PBEsol predicts that Pt4S [P-421c] (remark: doubtful: the average over energy may be far from the value at the Fermi level itself, and can even change the other way) has a density of states N(E) averaged over approximately E_F ± 0.2 eV of 0.506 states/eV per atom.
PBEsol predicts that Al3Cu4 [R3] has a formation energy from the elements of -0.14 eV/atom.
HSEsol predicts that Al4Ni2CoW [P4/mmm] has a calculated band gap of 0.00 eV.
HSE06 predicts that AlGa6PSb6 [Imm2] has a calculated band gap of 0.92 eV.
PBEsol+SOC predicts that NbZr2HfS8 [C222] has a calculated band gap of 0.00 eV.
PBEsol gives Ni3Co3Ru [R3m] (+2.25% biaxial strain in (0001), no Poisson relaxation) a density of states N(E) averaged over approximately E_F ± 0.2 eV of 1.420 states/eV per atom, a spin polarisation of the electronic states near the Fermi level of -54.01 %, a maximum spin magnetic moment on a single atom of 1.756 Bohr magnetons, an elastic strain energy of 19.78 meV/atom and a half-trace of the in-plane stress tensor (compression negative) of 11.87 GPa.
PET-OMAD-S (machine-learned potential) predicts that Al2Ga3Hf3 [Pmmm] (keeping the Ti3Ga3Al2 lattice) has an incompressibility of 177 GPa.
LDA (VWN) gives Ir2Si [I4/mmm] (keeping the Pt2Si lattice) a density of states N(E) averaged over approximately E_F ± 0.2 eV of 0.850 states/eV per atom and a mean Fermi velocity ⟨v_F⟩ of 6.354 10⁵ m/s.
r2SCAN gives MoCdN2 [P63mc] a density of states N(E) averaged over approximately E_F ± 0.2 eV of 0.143 states/eV per atom.
MACE-MPA-0 (machine-learned potential) predicts that Al4CuCo2 [R-3m] has a c44 of 53.83 GPa, a ν_H of 0.294, a longitudinal sound velocity v_l (polycrystalline) of 6.670 km s⁻¹, a transverse sound velocity v_t of the polycrystalline aggregate of 3.601 km s⁻¹ and a θ_D from the mean sound velocity of 507.6 K.
LDA predicts that Li9NO3 [Pm-3m] has a volume per atom of 7.7 A^3/atom.
HSE06 gives ordered Si0.5Ge0.25Sn0.25 [P2/m] a calculated minimum vertical band gap of 0.391 eV.